* Ag2HgGeS4 (space group I-42m, tetragonal): HSE06+SOC undoped Seebeck coefficient with scattering by density of states (900 K) -656 μV/K